Computed values

Compound  System  Theory  Remark  Dissociation energy at 0 K [eV]
gas-phase dissociation NHtBu⁻ → tBu + NH⁻  parent molecule: tert-butylaminyl radical  ωB97M-V//ωB97X-D3(BJ)  not checked against measurements  3.72
the gas-phase dissociation C6F12O⁺ → CF3CFC(O)CF2CF3 + CF3⁺  parent molecule: perfluoro(2-methyl-3-pentanone)  ωB97M-V//ωB97X-D3(BJ)  not checked against measurements  1.29
gas-phase dissociation Zr(NH2)(NMe2)2⁻ → Zr(NH2)(NMe2)⁻ + NMe2  -  ωB97M-V//ωB97X-D3(BJ)  not checked against measurements  3.56
dissociation of gaseous MoF2Cl⁺ into MoF2 and Cl⁺  -  ωB97M-V//ωB97X-D3(BJ)  not checked against measurements  7.87
reaction LuF3⁺(g) → LuF2⁺(g) + F(g)  -  ωB97M-V//ωB97X-D3(BJ)  not checked against measurements  0.92
unimolecular decomposition MoFCl5⁻ → F⁻ + MoCl5 in vacuum  -  ωB97M-V//ωB97X-D3(BJ)  not checked against measurements; far from the other functionals  4.33
unimolecular decomposition RuI2(CO)2⁻ → CO + RuI2(CO)⁻ in vacuum  -  ωB97M-V//ωB97X-D3(BJ)  not checked against measurements  1.49
gas-phase dissociation Si(tBu)F2⁻ → Si(tBu)F + F⁻  -  ωB97M-V//ωB97X-D3(BJ)  not checked against measurements  3.59
the gas-phase dissociation GaCpMe⁺ → GaCp⁺ + CH3  -  ωB97M-V//ωB97X-D3(BJ)  not checked against measurements  3.06
gas-phase dissociation RhMe(CO)⁺ → RhMe⁺ + CO  -  ωB97M-V//ωB97X-D3(BJ)  not checked against measurements; unsure, as CCSD(T) disagrees  1.85
removal of one neutral oxygen atom from gaseous RuOI2⁻ to leave RuI2⁻  -  ωB97M-V//ωB97X-D3(BJ)  not checked against measurements; unsure, as CCSD(T) disagrees  4.34
the gas-phase dissociation Zn(NEtMe)2⁻ → Zn(NEtMe) + NEtMe⁻  -  ωB97M-V//ωB97X-D3(BJ)  not checked against measurements; the ion is at best metastable  2.35